Relaxed structures from a DFT study of these cases:
- an O vacancy with added N near the interface of amorphous Al2O3 on bixbyite In2O3(001)
- an O vacancy near the interface of amorphous Al2O3 on bixbyite In2O3(001)

They can include metastable forms and reference structures, such as a clean host or a free molecule. Learned potentials proposed many of the starting structures, and made any amorphous part.

A periodic cell (Al44In48NO137, charge +5), relaxed in r2SCAN:
230
Lattice="10.1571 0 0 0 10.1571 0 0 0 26.5713" pbc="T T T"
O 6.653 4.097 0.032
O 2.03 4.514 0.182
O 3.868 9.385 0.296
In 2.634 7.73 0.951
In 7.892 2.683 1.143
In 0.12 4.933 1.052
In 0.189 9.79 1.081
In 5.258 0.51 1.243
In 2.72 2.754 1.192
In 5.295 5.388 1.199
In 7.592 7.705 1.17
O 9.291 1.216 2.074
O 1.192 6.406 2.108
O 6.295 9.066 2.122
O 4.215 3.972 2.2
O 3.975 6.744 2.3
O 1.701 9.119 2.398
O 3.646 1.29 2.518
O 8.759 4.122 2.473
O 6.743 6.282 2.501
O 9.058 8.63 2.464
O 6.492 1.714 2.587
O 1.366 3.607 2.605
In 7.804 0.097 3.31
In 2.652 5.206 3.285
In 0.46 7.72 3.632
In 5.484 7.714 3.635
In 4.904 2.631 3.738
In 9.973 2.656 3.652
In 2.642 0.12 3.961
In 7.764 5.189 4.027
O 3.981 8.691 4.731
O 1.328 1.678 4.803
O 6.419 3.641 4.816
O 1.707 6.311 4.85
O 9.081 6.774 4.777
O 6.763 9.165 4.832
O 8.724 1.241 4.854
O 3.629 4.102 4.88
O 9.183 3.992 5.242
O 6.293 6.407 5.214
O 1.226 9.08 5.191
O 4.075 1.304 5.26
In 0.128 0.467 6.179
In 2.657 2.671 6.182
In 7.754 2.662 6.191
In 5.191 4.868 6.187
In 0.131 5.546 6.168
In 2.646 7.745 6.16
In 7.727 7.751 6.152
In 5.209 9.935 6.156
O 6.305 1.329 7.186
O 1.224 4.009 7.199
O 4.072 6.405 7.159
O 9.149 9.101 7.15
O 8.702 6.332 7.521
O 3.622 9.176 7.517
O 1.681 1.258 7.57
O 9.071 1.702 7.644
O 6.755 4.082 7.554
O 1.315 6.781 7.611
O 6.401 8.724 7.603
O 3.98 3.628 7.655
In 7.722 0.14 8.348
In 2.644 5.205 8.343
In 0.458 2.667 8.718
In 5.531 2.666 8.711
In 4.839 7.769 8.658
In 9.919 7.764 8.655
In 2.674 0.145 9.044
In 7.727 5.224 9.022
O 6.367 6.798 9.803
O 1.292 8.736 9.809
O 4.006 1.712 9.934
O 9.084 3.65 9.884
O 3.585 6.335 9.897
O 8.691 9.216 9.925
O 6.759 1.229 9.982
O 1.683 4.12 9.994
O 6.321 4.019 10.317
O 9.136 6.446 10.285
O 4.08 9.109 10.307
O 1.238 1.345 10.36
In 5.16 5.579 11.146
In 7.723 2.68 11.214
In 0.113 4.928 11.182
In 2.618 7.744 11.157
In 7.698 7.797 11.168
In 0.121 9.934 11.209
In 5.184 0.485 11.273
In 2.652 2.684 11.268
O 4.055 4.079 12.182
O 9.175 1.351 12.3
O 1.147 6.386 12.332
O 6.284 9.124 12.308
O 6.716 6.374 12.519
O 8.759 4.134 12.644
O 3.942 6.847 12.621
O 1.712 9.099 12.552
O 9.075 8.731 12.655
O 3.654 1.342 12.825
O 6.441 1.768 12.79
O 1.434 3.561 12.882
In 7.769 0.109 13.366
In 2.63 5.348 13.421
In 9.946 2.722 13.691
In 4.905 2.906 13.713
In 5.459 7.681 13.733
In 0.44 7.821 13.853
In 7.837 5.413 13.965
In 2.697 10.124 14.046
O 3.864 4.494 14.858
O 8.91 6.936 14.893
O 4.231 9.021 14.935
O 6.653 3.627 14.995
O 0.893 9.761 15.021
O 8.778 1.214 15.149
O 1.869 6.765 15.13
O 6.899 9.128 15.058
O 6.285 6.333 15.273
O 4.918 1.443 15.546
O 9.283 3.758 15.518
Al 7.906 2.636 15.816
Al 5.469 9.833 15.844
O 2.804 1.71 15.923
Al 7.841 7.871 15.983
Al 9.899 0.146 16.198
Al 6.129 4.845 16.231
O 1.511 4.127 16.433
Al 3.194 4.869 16.424
N 4.002 1.672 16.497
Al 1.689 7.119 16.846
Al 9.916 4.803 16.874
O 9.057 8.931 16.882
Al 1.6 2.494 17.092
O 4.752 4.175 17.179
O 7.706 4.901 17.221
O 7.366 2.191 17.412
O 0.093 6.468 17.35
O 0.47 1.199 17.498
O 7.028 7.506 17.496
O 5.762 9.938 17.521
O 3.038 6.195 17.587
O 1.388 8.563 17.854
Al 9.763 8.043 18.36
O 9.828 3.879 18.454
Al 6.545 0.976 18.633
O 2.413 2.966 18.574
Al 4.205 3.279 18.633
Al 7.402 6.098 18.601
Al 5.937 8.425 18.642
Al 8.048 3.356 18.671
O 4.166 8.273 18.89
Al 2.542 8.786 19.203
Al 0.672 0.714 19.321
O 5.018 1.874 19.376
Al 3.807 6.479 19.379
O 5.91 6.697 19.428
O 8.741 6.957 19.517
O 7.089 4.512 19.57
O 9.716 9.495 19.589
O 6.895 9.624 19.628
O 2.387 0.317 19.661
Al 1.083 3.633 19.672
O 4.224 4.658 19.694
O 7.629 1.936 19.781
O 2.139 7.287 20.043
O 0.26 2.161 20.255
O 1.857 4.792 20.699
Al 5.878 5.407 20.73
Al 8.286 9.662 20.75
Al 3.917 1 20.794
Al 6.43 2.541 21.019
O 4.292 6.35 21.274
Al 8.485 6.748 21.331
O 3.067 2.45 21.466
Al 3.605 4.26 21.514
Al 1.518 6.395 21.46
O 5.559 1.163 21.733
Al 9.336 2.296 21.735
O 5.445 3.916 21.701
O 3.675 9.501 21.735
O 7.845 8.333 21.845
O 7.19 5.746 21.874
O 9.079 0.541 21.994
O 7.787 3.02 22.048
O 9.989 6.126 21.974
Al 3.958 7.757 22.289
O 0.245 3.418 22.581
O 2.294 7.362 22.741
O 1.408 0.933 22.884
Al 1.926 2.795 22.96
Al 6.915 4.212 23.142
O 2.873 4.415 23.12
Al 2.85 10.136 23.177
Al 10.103 0.032 23.422
Al 9.93 4.965 23.432
Al 6.925 8.261 23.433
Al 5.682 1.128 23.511
O 5.195 7.764 23.549
O 0.03 8.522 23.923
O 6.877 9.996 24.004
O 4.032 0.91 24.074
O 6.133 2.711 24.11
O 8.388 4.641 24.169
O 6.021 5.338 24.205
O 0.886 5.815 24.498
O 7.905 7.277 24.467
Al 1.696 7.628 24.522
O 2.458 9.284 24.603
O 1.691 2.985 24.704
O 9.449 1.041 24.762
Al 4.854 6.448 24.943
Al 2.445 4.783 25.006
O 3.131 6.728 25.291
Al 7.894 0.349 25.408
Al 7.447 5.665 25.395
Al 9.393 7.736 25.417
Al 0.457 2.166 25.624
O 4.236 4.553 25.613
Al 3.191 0.403 25.743
Al 5.385 3.163 25.658
O 6.028 6.752 26.308
O 0.866 8.003 26.271
O 8.579 9.136 26.314
O 4.234 1.927 26.414
O 6.879 1.264 26.452
O 1.569 1.063 26.551
O 9.615 3.209 26.561
O 8.796 6.301 26.564

A periodic cell (Al44In48NO137, charge +4, net moment 1 μB), relaxed in r2SCAN:
230
Lattice="10.1571 0 0 0 10.1571 0 0 0 26.5713" pbc="T T T"
O 9.441 3.285 0.025
O 8.766 6.358 -0.002
O 6.404 4.096 0.075
O 1.826 4.414 0.18
O 3.784 9.575 0.321
In 2.644 7.888 1.006
In 7.76 2.728 1.137
In 0.014 4.965 1.141
In 7.566 7.79 1.15
In 0.137 9.88 1.058
In 2.636 2.791 1.242
In 5.222 0.605 1.251
In 5.313 5.499 1.272
O 9.255 1.274 2.083
O 1.182 6.472 2.103
O 6.256 9.129 2.13
O 4.137 4.081 2.199
O 3.972 6.851 2.338
O 1.656 9.244 2.415
O 3.605 1.378 2.546
O 8.662 4.146 2.51
O 6.761 6.374 2.528
O 9.032 8.689 2.466
O 6.442 1.772 2.629
O 1.304 3.682 2.663
In 7.779 0.15 3.321
In 2.624 5.279 3.309
In 0.441 7.792 3.639
In 9.93 2.691 3.682
In 5.493 7.792 3.677
In 4.869 2.722 3.756
In 2.63 0.187 4.004
In 7.751 5.249 4.076
O 1.315 1.735 4.837
O 6.406 3.692 4.849
O 9.083 6.828 4.804
O 3.977 8.757 4.762
O 8.71 1.28 4.878
O 3.62 4.166 4.906
O 1.696 6.382 4.864
O 6.767 9.214 4.862
O 6.296 6.461 5.249
O 1.224 9.128 5.211
O 4.08 1.361 5.281
O 9.176 4.045 5.271
In 0.132 0.513 6.215
In 2.664 2.718 6.218
In 7.758 2.706 6.226
In 5.202 4.909 6.234
In 0.143 5.591 6.197
In 2.653 7.794 6.191
In 7.741 7.797 6.2
In 5.215 9.99 6.197
O 6.328 1.366 7.219
O 1.239 4.052 7.22
O 4.081 6.448 7.186
O 9.174 9.134 7.188
O 1.708 1.283 7.595
O 6.786 4.124 7.589
O 8.729 6.368 7.562
O 1.338 6.82 7.634
O 6.414 8.768 7.635
O 3.643 9.207 7.55
O 9.096 1.746 7.671
O 4.014 3.663 7.683
In 7.751 0.174 8.396
In 2.667 5.241 8.386
In 4.867 7.79 8.704
In 9.957 7.784 8.712
In 0.502 2.693 8.759
In 5.573 2.698 8.761
In 2.702 0.163 9.086
In 7.792 5.23 9.077
O 6.414 6.806 9.814
O 4.055 1.719 9.947
O 9.137 3.655 9.95
O 3.627 6.359 9.938
O 1.342 8.735 9.881
O 8.741 9.222 9.943
O 6.805 1.253 10.021
O 1.746 4.122 9.996
O 6.394 4.029 10.35
O 9.215 6.431 10.349
O 4.114 9.123 10.347
O 1.293 1.353 10.375
In 5.212 5.572 11.177
In 2.68 7.772 11.249
In 7.746 7.801 11.19
In 0.166 9.961 11.25
In 5.22 0.499 11.329
In 2.727 2.677 11.307
In 7.787 2.688 11.295
In 0.188 4.883 11.277
O 4.178 4.033 12.236
O 9.237 1.349 12.329
O 6.344 9.12 12.306
O 1.248 6.384 12.399
O 6.801 6.358 12.511
O 1.425 3.631 12.748
O 4.002 6.801 12.655
O 9.111 8.747 12.668
O 1.714 9.146 12.661
O 6.492 1.769 12.81
O 8.853 4.071 12.796
O 3.709 1.276 12.85
In 7.799 0.128 13.399
In 2.752 5.236 13.457
In 5.548 7.657 13.742
In 10.131 2.618 13.794
In 4.95 2.805 13.83
In 0.426 7.728 13.781
In 7.839 5.371 14.014
In 2.736 10.097 14.206
O 3.63 4.038 14.946
O 8.926 6.938 14.886
O 4.338 8.913 14.93
O 1.261 1.413 15.05
O 6.812 3.592 15.095
O 6.987 9.09 15.05
O 8.823 1.089 15.165
O 6.196 6.194 15.196
O 2.194 6.206 15.343
O 1.217 8.877 15.429
O 5.132 1.389 15.596
O 9.453 3.652 15.832
Al 8.044 2.535 15.886
Al 5.548 9.768 15.867
N 3.832 1.106 16.024
Al 8.061 8.025 16.014
Al 0.084 0.075 16.077
Al 6.185 4.839 16.272
Al 3.117 4.944 16.439
Al 1.673 2.244 16.584
Al 1.738 7.291 16.704
O 3.425 1.948 16.945
O 9.239 9.002 16.927
O 1.646 3.941 17.011
Al 10.155 4.718 17.138
O 4.782 4.366 17.187
O 0.148 6.489 17.29
O 7.142 7.568 17.432
O 0.67 1.088 17.468
O 7.359 2.15 17.459
O 7.549 4.888 17.462
O 5.897 9.865 17.534
O 2.939 6.251 17.719
O 1.542 8.508 18.04
Al 9.963 8.051 18.406
Al 7.647 6.313 18.523
Al 7.854 3.406 18.645
Al 6.654 0.88 18.653
Al 4.851 3.43 18.664
O 9.503 4.092 18.746
Al 6.02 8.382 18.718
Al 0.812 0.63 19.194
O 4.376 8.447 19.177
O 5.112 1.775 19.343
Al 2.733 8.762 19.346
O 6.385 3.984 19.54
Al 2.995 5.955 19.479
O 6.298 6.689 19.547
O 2.508 0.349 19.635
O 3.701 4.245 19.64
O 8.965 6.947 19.567
O 9.852 9.442 19.62
O 7.059 9.583 19.641
O 7.777 1.944 19.857
O 0.277 2.038 20.024
Al 0.48 3.8 20.107
O 1.473 5.19 20.124
O 2.247 7.431 20.402
Al 3.928 0.948 20.718
Al 8.426 9.468 20.733
Al 5.9 5.468 20.774
Al 6.348 2.58 20.961
O 4.231 6.16 21.106
Al 9.04 2.108 21.325
Al 8.617 6.643 21.387
O 3.039 2.359 21.542
Al 3.667 4.069 21.469
O 5.509 1.186 21.709
O 7.386 5.478 21.712
Al 1.605 6.227 21.726
O 5.386 3.943 21.78
O 3.62 9.545 21.763
O 9.063 0.448 21.947
O 0.041 3.464 21.863
O 7.887 8.199 21.851
Al 3.888 7.739 22.048
O 7.668 2.852 22.12
O 10.06 6.091 22.198
O 2.336 4.618 22.479
Al 1.608 2.848 22.654
O 1.332 1.043 22.942
O 2.414 7.312 22.923
Al 2.844 0.129 23.158
Al 6.999 4.147 23.186
O 5.176 7.679 23.344
Al 10.04 0.117 23.429
Al 6.888 8.259 23.388
Al 5.675 1.184 23.479
Al 10.077 4.886 23.634
O 0.062 8.62 23.943
O 6.813 9.991 23.981
O 4.02 1.051 24.077
O 6.139 5.375 24.146
O 6.128 2.731 24.166
O 8.461 4.623 24.212
O 0.948 3.41 24.254
O 7.927 7.342 24.445
Al 1.727 7.831 24.564
O 2.466 9.443 24.602
O 9.328 1.105 24.749
O 0.847 6.057 24.678
Al 4.831 6.387 24.82
O 4.002 4.635 25.119
Al 2.337 5.217 25.332
Al 7.465 5.768 25.315
Al 7.82 0.348 25.399
Al 9.428 7.771 25.404
Al 0.263 2.36 25.532
Al 5.18 3.335 25.536
O 3.14 6.902 25.51
Al 3.161 0.578 25.716
O 5.976 6.755 26.247
O 0.859 8.193 26.327
O 8.553 9.154 26.294
O 1.523 1.333 26.368
O 4.157 2.09 26.409
O 6.853 1.193 26.526

A periodic cell (Al44In48NO137, charge +4, net moment 1 μB), relaxed in r2SCAN:
230
Lattice="10.1571 0 0 0 10.1571 0 0 0 26.5713" pbc="T T T"
O 6.704 4.144 0.051
O 2.12 4.549 0.166
O 3.895 9.358 0.294
In 0.181 4.955 1.008
In 2.633 7.74 0.977
In 0.211 9.816 1.071
In 7.949 2.726 1.166
In 2.75 2.772 1.178
In 5.299 5.408 1.169
In 7.62 7.727 1.181
In 5.253 0.501 1.283
O 9.314 1.238 2.076
O 1.214 6.42 2.108
O 6.322 9.083 2.136
O 4.258 3.977 2.194
O 3.996 6.752 2.305
O 1.716 9.141 2.407
O 3.662 1.302 2.538
O 8.816 4.157 2.479
O 6.759 6.291 2.495
O 9.086 8.651 2.465
O 6.522 1.723 2.574
O 1.403 3.62 2.594
In 7.835 0.114 3.326
In 2.685 5.21 3.291
In 0.484 7.733 3.643
In 4.937 2.645 3.746
In 10.018 2.679 3.666
In 5.516 7.712 3.652
In 2.669 0.129 3.983
In 7.795 5.202 4.03
O 4.013 8.695 4.738
O 1.363 1.689 4.814
O 6.458 3.642 4.822
O 1.737 6.321 4.848
O 9.11 6.787 4.787
O 6.798 9.167 4.843
O 8.763 1.254 4.859
O 3.669 4.107 4.885
O 9.214 4.004 5.248
O 6.331 6.408 5.226
O 1.257 9.086 5.201
O 4.118 1.308 5.269
In 0.161 0.471 6.2
In 2.701 2.674 6.201
In 7.792 2.668 6.211
In 5.234 4.865 6.213
In 0.165 5.554 6.183
In 2.681 7.745 6.175
In 7.762 7.754 6.182
In 5.246 9.939 6.18
O 6.348 1.329 7.208
O 1.266 4.013 7.19
O 4.106 6.405 7.165
O 9.188 9.1 7.173
O 8.74 6.327 7.543
O 3.657 9.173 7.528
O 1.723 1.257 7.571
O 6.802 4.083 7.571
O 1.348 6.786 7.617
O 6.43 8.726 7.617
O 9.112 1.703 7.652
O 4.033 3.627 7.671
In 7.759 0.14 8.386
In 2.68 5.207 8.367
In 0.499 2.675 8.729
In 9.954 7.748 8.698
In 4.873 7.763 8.685
In 5.586 2.663 8.755
In 2.704 0.137 9.059
In 7.786 5.204 9.061
O 6.415 6.792 9.809
O 1.325 8.732 9.841
O 4.051 1.689 9.939
O 9.122 3.62 9.919
O 3.621 6.347 9.91
O 8.721 9.184 9.937
O 6.81 1.227 10.022
O 1.716 4.112 9.97
O 1.273 1.331 10.341
O 6.39 4.009 10.338
O 9.188 6.408 10.328
O 4.109 9.106 10.325
In 5.215 5.573 11.155
In 2.652 7.766 11.202
In 7.735 7.767 11.213
In 0.131 9.954 11.227
In 5.213 0.469 11.319
In 2.686 2.662 11.259
In 7.786 2.675 11.301
In 0.14 4.853 11.261
O 4.12 4.037 12.128
O 1.194 6.393 12.331
O 6.317 9.092 12.335
O 9.242 1.352 12.355
O 6.773 6.332 12.542
O 3.983 6.824 12.61
O 1.667 9.127 12.608
O 1.396 3.615 12.732
O 9.087 8.743 12.66
O 6.442 1.736 12.803
O 8.803 4.067 12.768
O 3.66 1.293 12.854
In 7.792 0.122 13.398
In 2.699 5.271 13.352
In 4.899 2.864 13.723
In 5.496 7.627 13.766
In 0.399 7.703 13.788
In 10.139 2.642 13.864
In 7.805 5.325 14.077
In 2.597 10.131 14.144
O 3.737 4.241 14.816
O 8.814 7.006 14.852
O 4.199 8.976 14.906
O 6.593 3.452 15.083
O 6.864 9.181 15.086
O 8.838 1.136 15.155
O 1.332 1.441 15.204
O 6.104 6.111 15.206
O 2.103 6.364 15.206
O 1.118 8.944 15.39
O 9.192 3.817 15.585
O 4.556 1.375 15.685
Al 7.942 2.538 15.839
Al 5.383 9.768 15.878
Al 7.989 8.091 16.004
Al 0.075 0.147 16.141
Al 6.015 4.716 16.275
Al 3.016 5.026 16.27
O 1.494 4.021 16.423
N 3.716 1.686 16.578
Al 1.643 7.324 16.67
Al 1.763 2.308 16.846
Al 10.066 4.773 16.882
O 9.138 9.081 16.922
O 4.573 4.215 17.143
O 0.065 6.526 17.199
O 7.343 2.123 17.428
O 7.482 4.836 17.374
O 7.03 7.595 17.378
O 5.637 9.918 17.548
O 0.593 1.152 17.575
O 2.873 6.238 17.616
O 1.406 8.586 17.953
Al 7.496 6.251 18.442
Al 9.826 8.138 18.386
O 2.353 2.934 18.515
O 9.729 3.972 18.489
Al 6.504 0.942 18.642
Al 4.107 3.319 18.594
Al 7.975 3.344 18.651
Al 5.898 8.376 18.651
O 4.147 8.159 18.95
Al 0.712 0.763 19.338
O 4.965 1.89 19.301
Al 2.558 8.801 19.276
Al 3.533 6.407 19.355
O 6.114 6.679 19.412
O 8.814 6.965 19.457
Al 1.056 3.645 19.572
O 6.843 9.578 19.605
O 9.724 9.556 19.631
O 2.428 0.337 19.711
O 6.826 4.128 19.713
O 4.16 4.674 19.695
O 7.693 1.777 19.814
O 2.048 7.331 20.114
O 0.27 2.21 20.277
O 1.809 4.818 20.647
Al 5.84 5.424 20.67
Al 8.25 9.834 20.697
Al 3.924 1.065 20.754
Al 6.456 2.708 20.901
O 4.279 6.41 21.195
Al 8.456 6.809 21.273
O 3.058 2.481 21.488
Al 3.587 4.277 21.513
Al 1.474 6.385 21.501
O 5.569 1.279 21.656
Al 9.302 2.358 21.715
O 3.704 9.541 21.73
O 5.386 4.001 21.785
O 7.162 5.795 21.83
O 7.871 8.419 21.791
O 9.073 0.609 22.023
O 7.767 3.091 22.041
O 9.937 6.164 21.993
Al 3.95 7.795 22.218
O 0.207 3.441 22.636
O 2.307 7.371 22.75
O 1.428 0.951 22.913
Al 1.895 2.824 22.944
Al 6.832 4.27 23.116
O 2.803 4.484 23.089
Al 2.884 0.011 23.173
Al 10.101 0.076 23.405
Al 5.702 1.198 23.419
Al 9.877 5.003 23.441
Al 6.97 8.35 23.36
O 5.221 7.86 23.48
O 0.038 8.568 23.934
O 6.894 10.067 23.97
O 4.083 0.92 24.074
O 6.174 2.736 24.099
O 8.315 4.714 24.159
O 5.905 5.369 24.27
O 0.868 5.838 24.508
O 7.865 7.344 24.46
Al 1.709 7.635 24.512
O 2.517 9.274 24.593
O 1.741 2.995 24.705
O 9.466 1.075 24.773
Al 4.917 6.704 24.886
Al 2.479 4.796 24.968
O 3.186 6.686 25.252
Al 7.887 0.427 25.383
Al 7.419 5.704 25.401
Al 9.379 7.792 25.4
Al 0.494 2.182 25.611
O 4.296 4.379 25.602
Al 3.231 0.393 25.734
Al 5.551 3.002 25.729
O 6.023 6.827 26.319
O 0.879 8.027 26.269
O 8.561 9.205 26.314
O 6.848 1.406 26.389
O 1.599 1.067 26.544
O 4.26 1.878 26.453
O 8.796 6.35 26.545
O 9.657 3.23 26.554

A periodic cell (Al44In48NO137, charge +5), relaxed in r2SCAN:
230
Lattice="10.1571 0 0 0 10.1571 0 0 0 26.5713" pbc="T T T"
O 9.454 3.294 0.032
O 8.787 6.373 0.008
O 6.425 4.107 0.078
O 1.843 4.429 0.189
O 3.796 9.582 0.32
In 2.656 7.899 1.009
In 7.77 2.736 1.14
In 0.024 4.973 1.145
In 0.147 9.892 1.061
In 5.232 0.613 1.248
In 2.644 2.797 1.242
In 7.573 7.8 1.15
In 5.324 5.5 1.277
O 9.26 1.282 2.085
O 1.19 6.481 2.101
O 6.26 9.137 2.128
O 4.146 4.085 2.2
O 3.978 6.853 2.336
O 1.661 9.248 2.415
O 3.609 1.381 2.542
O 8.668 4.152 2.511
O 6.767 6.383 2.53
O 9.036 8.699 2.467
O 6.447 1.779 2.628
O 1.309 3.685 2.665
In 7.779 0.154 3.315
In 2.628 5.284 3.3
In 0.438 7.793 3.63
In 9.929 2.696 3.676
In 5.49 7.797 3.667
In 4.867 2.72 3.75
In 2.626 0.19 3.995
In 7.745 5.249 4.069
O 1.306 1.731 4.833
O 6.398 3.693 4.846
O 9.078 6.827 4.798
O 3.971 8.758 4.756
O 8.703 1.281 4.877
O 3.612 4.166 4.903
O 1.691 6.378 4.857
O 6.761 9.218 4.857
O 6.285 6.461 5.245
O 1.217 9.127 5.206
O 4.071 1.363 5.279
O 9.164 4.04 5.27
In 0.118 0.507 6.199
In 2.65 2.717 6.202
In 7.745 2.702 6.213
In 5.189 4.909 6.219
In 0.134 5.587 6.176
In 2.641 7.792 6.173
In 7.728 7.795 6.181
In 5.202 9.987 6.18
O 6.31 1.361 7.214
O 1.22 4.045 7.208
O 4.065 6.443 7.177
O 9.159 9.131 7.178
O 3.627 9.205 7.542
O 1.687 1.282 7.592
O 6.765 4.113 7.586
O 8.71 6.359 7.553
O 1.323 6.814 7.62
O 6.399 8.762 7.626
O 9.071 1.738 7.672
O 3.992 3.659 7.68
In 7.729 0.166 8.373
In 2.646 5.239 8.358
In 0.476 2.69 8.737
In 5.546 2.689 8.737
In 4.845 7.788 8.677
In 9.932 7.769 8.68
In 2.675 0.154 9.065
In 7.771 5.222 9.057
O 6.385 6.799 9.797
O 4.033 1.707 9.944
O 9.113 3.647 9.95
O 3.596 6.353 9.927
O 1.315 8.717 9.855
O 8.703 9.2 9.925
O 6.767 1.23 10.021
O 1.72 4.122 9.976
O 6.362 4.02 10.346
O 9.185 6.422 10.347
O 4.081 9.111 10.34
O 1.265 1.344 10.38
In 5.18 5.579 11.143
In 0.171 4.883 11.249
In 2.649 7.757 11.225
In 7.709 7.791 11.165
In 0.13 9.922 11.199
In 5.186 0.477 11.311
In 2.706 2.686 11.259
In 7.744 2.673 11.257
O 9.157 1.288 12.246
O 4.141 4.051 12.206
O 6.297 9.108 12.317
O 1.224 6.364 12.399
O 6.758 6.355 12.492
O 1.668 9.131 12.63
O 1.424 3.617 12.727
O 3.967 6.807 12.659
O 9.07 8.717 12.661
O 6.465 1.769 12.838
O 8.851 4.023 12.809
O 3.701 1.279 12.875
In 7.761 0.091 13.388
In 2.731 5.232 13.463
In 10.129 2.499 13.627
In 5.506 7.641 13.749
In 4.937 2.844 13.754
In 0.389 7.707 13.761
In 7.806 5.36 13.955
In 2.683 10.082 14.16
O 3.662 4.02 14.938
O 8.92 6.871 14.891
O 1.201 1.398 14.984
O 4.302 8.961 14.958
O 8.801 1.019 15.135
O 6.944 3.562 15.136
O 6.966 9.028 15.051
O 6.177 6.14 15.175
O 2.237 6.188 15.351
O 1.21 8.851 15.396
O 4.984 1.375 15.858
Al 8.127 2.465 15.933
Al 5.562 9.69 15.902
N 3.699 1.255 15.997
Al 8.052 7.959 16.02
O 9.689 3.393 16.081
Al 0.067 10.155 16.07
Al 6.257 4.804 16.283
Al 1.197 2.417 16.472
Al 3.167 4.938 16.458
Al 1.782 7.285 16.708
O 3.204 1.973 16.842
O 9.225 8.942 16.92
O 1.706 3.988 17.09
O 4.836 4.312 17.173
Al 0.054 4.754 17.28
O 0.19 6.503 17.311
O 0.584 1.068 17.437
O 7.109 7.521 17.427
O 7.398 2.121 17.487
O 7.636 4.872 17.46
O 5.916 9.859 17.548
O 2.993 6.267 17.714
O 1.557 8.54 18.006
Al 9.989 8.048 18.422
Al 7.653 6.295 18.548
Al 6.66 0.876 18.687
Al 7.908 3.378 18.679
Al 4.923 3.478 18.706
Al 6.022 8.359 18.738
O 9.527 4.121 18.839
O 4.358 8.412 19.119
Al 0.814 0.64 19.169
O 5.102 1.789 19.302
Al 2.731 8.778 19.345
Al 3.04 6.01 19.488
O 2.522 0.372 19.604
O 6.453 3.992 19.558
O 6.303 6.684 19.561
O 8.974 6.951 19.568
O 9.861 9.45 19.609
O 3.798 4.332 19.66
O 7.055 9.568 19.657
O 7.787 1.925 19.886
O 0.287 2.04 20.018
O 1.549 5.165 20.139
Al 0.537 3.792 20.163
O 2.195 7.443 20.36
Al 3.932 0.984 20.708
Al 8.442 9.476 20.74
Al 5.903 5.505 20.823
Al 6.386 2.615 20.995
O 4.246 6.236 21.141
Al 9.072 2.108 21.348
Al 8.643 6.65 21.404
O 3.041 2.395 21.513
Al 3.678 4.096 21.477
O 5.516 1.224 21.699
O 7.403 5.499 21.734
Al 1.636 6.248 21.728
O 3.639 9.564 21.744
O 5.4 3.973 21.786
O 0.081 3.451 21.888
O 7.91 8.206 21.858
O 9.088 0.449 21.954
O 7.706 2.878 22.136
Al 3.931 7.776 22.112
O 10.091 6.083 22.193
O 2.367 4.641 22.511
Al 1.643 2.861 22.688
O 1.357 1.056 22.944
O 2.425 7.352 22.916
Al 2.861 0.134 23.156
Al 7.034 4.167 23.213
Al 10.066 0.126 23.44
O 5.207 7.712 23.386
Al 6.922 8.278 23.405
Al 5.69 1.201 23.478
Al 10.108 4.902 23.654
O 0.081 8.63 23.949
O 6.837 10.015 23.974
O 4.032 1.07 24.063
O 6.144 2.749 24.164
O 8.491 4.641 24.228
O 6.164 5.396 24.157
O 0.978 3.425 24.276
O 7.953 7.355 24.455
Al 1.743 7.844 24.573
O 2.489 9.454 24.601
O 9.348 1.121 24.748
O 0.875 6.074 24.682
Al 4.857 6.399 24.847
O 4.031 4.65 25.143
Al 2.362 5.229 25.343
Al 7.489 5.783 25.332
Al 7.839 0.367 25.4
Al 9.448 7.788 25.416
Al 0.279 2.371 25.543
Al 5.201 3.34 25.546
O 3.162 6.916 25.51
Al 3.175 0.588 25.718
O 6.002 6.768 26.264
O 0.878 8.209 26.33
O 8.568 9.173 26.297
O 1.536 1.34 26.372
O 4.169 2.096 26.405
O 6.861 1.21 26.52
